Simulation summary

RPBE//rev-vdW-DF2 run on reaction Ru(CH3)Cp(CO)2* → Ru(CH2)Cp(CO)2* + H* on Ru(0001) precovered with 1.9 (Cp) per nm², 1.59 nm² surface supercell (remark: the clean surface's value is doubtful) finished: E_TS(covered) − E_TS(clean), both relative to the gas phase = 0.74 eV
r²SCAN+rVV10//rev-vdW-DF2 run on the reaction Rh(EtCp)(chd)* → Rh(cyclo[CH2CHCHCHCHCH])(EtCp)* + H* on Rh(211) precovered with 11.2 H per nm², 1.78 nm² cell, chd: 1,3-cyclohexadiene (remark: the same calculation in rev-vdW-DF2 missed its lab check on clean surfaces' barriers; the barrier may be far too high, as the path may not begin at the reactant's lowest pose; only an estimate, as no saddle converged; the slab's lower magnetic state isn't used; it binds differently on the clean surface; further bonds break past the saddle) finished: E_TS(covered) − E_TS(clean), both relative to the gas phase = 1.05 eV